Simulation summary

RuCpEt(CO)2 adsorbed on bare θ-TaN(0001), ending in Ta, adsorbed as the whole molecule, 1.12 per square nanometre | r2SCAN+rVV10 (remark: the surface is metastable, as it has a lower form; at best metastable, as a reacted form is lower in r2SCAN+rVV10) | shortest bond from adsorbate Ru to surface Ta 2.76 Å | shortest bond from adsorbate C to surface Ta 2.06 Å | shortest bond from adsorbate O to surface Ta 2.08 Å | shortest bond from adsorbate H to surface Ta 2.00 Å | largest change in Ru-C bond length on adsorption 0.320 Å | largest change in C-O bond length on adsorption 0.286 Å
Ru(EtCp)2 adsorbed on bare Ta(110), adsorbed as the whole molecule, 0.81 per square nanometre | vdW-DF2 (remark: partly dissociated, with a bond stretched by over 18%; at best metastable, as a reacted form is lower in r2SCAN+rVV10) | shortest bond from adsorbate Ru to surface Ta 2.49 Å